Calculated properties

orthorhombic nickel(II) arsenate, temperature: 300 K by r2SCAN+U → cubic anharmonic force as a percentage of the harmonic force at classical thermal displacements 16, four-phonon scattering as a percentage of all scattering of heat-carrying phonons 3, percent of lattice heat conduction due to interband phonon tunneling 3
ordered Ga0.25Al0.75As in P-43m, temperature: 300 K by r²SCAN → cubic anharmonic force as a percentage of the harmonic force at classical thermal displacements 16, four-phonon scattering as a percentage of all scattering of heat-carrying phonons 11, percent of lattice heat conduction due to interband phonon tunneling 1
Cr4InMgSe8 in F-43m, temperature: 300 K by r²SCAN → cubic anharmonic force as a percentage of the harmonic force at classical thermal displacements 19, four-phonon scattering as a percentage of all scattering of heat-carrying phonons 5, percent of lattice heat conduction due to interband phonon tunneling 3
Tb3NS3 in Pnma, temperature: 600 K by r²SCAN → cubic anharmonic force as a percentage of the harmonic force at classical thermal displacements 23, four-phonon scattering as a percentage of all scattering of heat-carrying phonons 12, percent of lattice heat conduction due to interband phonon tunneling 16
BaSi4O9 in P321, temperature: 300 K by r²SCAN → cubic anharmonic force as a percentage of the harmonic force at classical thermal displacements 12, four-phonon scattering as a percentage of all scattering of heat-carrying phonons 6, percent of lattice heat conduction due to interband phonon tunneling 10
scheelite-type lanthanum arsenate, temperature: 300 K by r²SCAN → cubic anharmonic force as a percentage of the harmonic force at classical thermal displacements 15, four-phonon scattering as a percentage of all scattering of heat-carrying phonons 3, percent of lattice heat conduction due to interband phonon tunneling 4
SnCa7N6 in Ibam, temperature: 300 K by r²SCAN → cubic anharmonic force as a percentage of the harmonic force at classical thermal displacements 17, four-phonon scattering as a percentage of all scattering of heat-carrying phonons 15, percent of lattice heat conduction due to interband phonon tunneling 24
SnHfO4 in I4_1md, temperature: 600 K by r²SCAN → cubic anharmonic force as a percentage of the harmonic force at classical thermal displacements 19, four-phonon scattering as a percentage of all scattering of heat-carrying phonons 8, percent of lattice heat conduction due to interband phonon tunneling 7
iron antimonate in Cmmm, temperature: 600 K by r2SCAN+U → cubic anharmonic force as a percentage of the harmonic force at classical thermal displacements 19, four-phonon scattering as a percentage of all scattering of heat-carrying phonons 8, percent of lattice heat conduction due to interband phonon tunneling 3
AcSI in R-3m, temperature: 300 K by r2SCAN+rVV10 → cubic anharmonic force as a percentage of the harmonic force at classical thermal displacements 19, four-phonon scattering as a percentage of all scattering of heat-carrying phonons 10, percent of lattice heat conduction due to interband phonon tunneling 1
Gd2GeO5 in C2/c, temperature: 600 K by r²SCAN → cubic anharmonic force as a percentage of the harmonic force at classical thermal displacements 22, four-phonon scattering as a percentage of all scattering of heat-carrying phonons 20, percent of lattice heat conduction due to interband phonon tunneling 37
zircon-type lutetium phosphate, temperature: 300 K by r²SCAN → cubic anharmonic force as a percentage of the harmonic force at classical thermal displacements 13, four-phonon scattering as a percentage of all scattering of heat-carrying phonons 5, percent of lattice heat conduction due to interband phonon tunneling 2
Zr6Ba2BCl17 in I4/m, temperature: 300 K by r2SCAN+rVV10 → cubic anharmonic force as a percentage of the harmonic force at classical thermal displacements 17, four-phonon scattering as a percentage of all scattering of heat-carrying phonons 17, percent of lattice heat conduction due to interband phonon tunneling 23
RhCuGeS4 in Imma, temperature: 600 K by r²SCAN → cubic anharmonic force as a percentage of the harmonic force at classical thermal displacements 21, four-phonon scattering as a percentage of all scattering of heat-carrying phonons 12, percent of lattice heat conduction due to interband phonon tunneling 5
ordered Hf0.75Ti0.25O2 in P-1, temperature: 600 K by r²SCAN → cubic anharmonic force as a percentage of the harmonic force at classical thermal displacements 17, four-phonon scattering as a percentage of all scattering of heat-carrying phonons 14, percent of lattice heat conduction due to interband phonon tunneling 34
Sn12SrRb10 in I-43m, temperature: 300 K by r²SCAN → cubic anharmonic force as a percentage of the harmonic force at classical thermal displacements 24, four-phonon scattering as a percentage of all scattering of heat-carrying phonons 7, percent of lattice heat conduction due to interband phonon tunneling 27
BiMn2O5 in Pbam, at 600 K by r2SCAN+U → cubic anharmonic force as a percentage of the harmonic force at classical thermal displacements 19, four-phonon scattering as a percentage of all scattering of heat-carrying phonons 13, percent of lattice heat conduction due to interband phonon tunneling 23
RhBa2O4 in I4_1/acd, temperature: 300 K by r²SCAN → cubic anharmonic force as a percentage of the harmonic force at classical thermal displacements 19, four-phonon scattering as a percentage of all scattering of heat-carrying phonons 22
BiMg2ScO6 in R3, at 600 K by r²SCAN → cubic anharmonic force as a percentage of the harmonic force at classical thermal displacements 21, four-phonon scattering as a percentage of all scattering of heat-carrying phonons 5, percent of lattice heat conduction due to interband phonon tunneling 12
AcHS in P6_3/mmc, temperature: 300 K by r²SCAN → cubic anharmonic force as a percentage of the harmonic force at classical thermal displacements 16, four-phonon scattering as a percentage of all scattering of heat-carrying phonons 7, percent of lattice heat conduction due to interband phonon tunneling 1
AgGaGeSe4 in I-4, at 600 K by r2SCAN+rVV10 → cubic anharmonic force as a percentage of the harmonic force at classical thermal displacements 27, four-phonon scattering as a percentage of all scattering of heat-carrying phonons 24, percent of lattice heat conduction due to interband phonon tunneling 10
MnP2O7 in P-1, temperature: 300 K by r2SCAN+U → cubic anharmonic force as a percentage of the harmonic force at classical thermal displacements 13, four-phonon scattering as a percentage of all scattering of heat-carrying phonons 19, percent of lattice heat conduction due to interband phonon tunneling 5
CuCaF4 in I4/mcm, temperature: 300 K by r²SCAN → cubic anharmonic force as a percentage of the harmonic force at classical thermal displacements 20, four-phonon scattering as a percentage of all scattering of heat-carrying phonons 10, percent of lattice heat conduction due to interband phonon tunneling 9
Ga4GeSb2Se in I-42m, temperature: 600 K by r2SCAN+rVV10 → cubic anharmonic force as a percentage of the harmonic force at classical thermal displacements 25, four-phonon scattering as a percentage of all scattering of heat-carrying phonons 19, percent of lattice heat conduction due to interband phonon tunneling 3
RuMgBiO6 in P-31c, temperature: 300 K by r²SCAN → cubic anharmonic force as a percentage of the harmonic force at classical thermal displacements 14, four-phonon scattering as a percentage of all scattering of heat-carrying phonons 5, percent of lattice heat conduction due to interband phonon tunneling 7
double perovskite NbLa2LiO6, temperature: 300 K by r²SCAN → cubic anharmonic force as a percentage of the harmonic force at classical thermal displacements 15, four-phonon scattering as a percentage of all scattering of heat-carrying phonons 8, percent of lattice heat conduction due to interband phonon tunneling 25
HfV2O6 in C2/m, at 300 K by r2SCAN+U → cubic anharmonic force as a percentage of the harmonic force at classical thermal displacements 15, four-phonon scattering as a percentage of all scattering of heat-carrying phonons 8, percent of lattice heat conduction due to interband phonon tunneling 5
β-germanium nitride, temperature: 600 K by r²SCAN → cubic anharmonic force as a percentage of the harmonic force at classical thermal displacements 18, four-phonon scattering as a percentage of all scattering of heat-carrying phonons 14, percent of lattice heat conduction due to interband phonon tunneling 1
AlYSe3 in Cmc2_1, temperature: 600 K by r2SCAN+rVV10 → cubic anharmonic force as a percentage of the harmonic force at classical thermal displacements 27, four-phonon scattering as a percentage of all scattering of heat-carrying phonons 16, percent of lattice heat conduction due to interband phonon tunneling 7
Pt2SeS3 in C2/m, at 300 K by r2SCAN+rVV10 → cubic anharmonic force as a percentage of the harmonic force at classical thermal displacements 14, four-phonon scattering as a percentage of all scattering of heat-carrying phonons 6, percent of lattice heat conduction due to interband phonon tunneling 0.00
NiGa2Te4 in P1, at 600 K by r2SCAN+rVV10 → cubic anharmonic force as a percentage of the harmonic force at classical thermal displacements 29, four-phonon scattering as a percentage of all scattering of heat-carrying phonons 17, percent of lattice heat conduction due to interband phonon tunneling 7
BiInO3 in Pna21, at 300 K by r²SCAN → cubic anharmonic force as a percentage of the harmonic force at classical thermal displacements 16, four-phonon scattering as a percentage of all scattering of heat-carrying phonons 11, percent of lattice heat conduction due to interband phonon tunneling 15